Crystal & Symmetry & Theory & Result \\
\hline
ScZrCoRh & F4̄3m, cubic & DFT (r2SCAN) & interband ε_2 at 3 eV 15; interband ε_2 at 5 eV 13 \\
LaAg7Al5 & Imm2 & DFT (r2SCAN) & interband ε_2 at 3 eV 11; interband ε_2 at 5 eV 5.2 \\
La₆P₃TeS₂ & C2/m, monoclinic & r²SCAN+rVV10 & interband ε_2 at 0.5 eV 11; interband ε_2 at 0.75 eV 4.4; interband ε_2 at 1 eV 2.0; interband ε_2 at 1.25 eV 0.97; interband ε_2 at 1.5 eV 0.60; interband ε_2 at 2 eV 0.91 \\
Y₄GaC₂Bi & P6̄m2, hexagonal & DFT (r2SCAN) & interband ε_2 at 0.5 eV 11; interband ε_2 at 0.75 eV 12; interband ε_2 at 1 eV 14; interband ε_2 at 1.25 eV 19; interband ε_2 at 1.5 eV 16; interband ε_2 at 2 eV 14 \\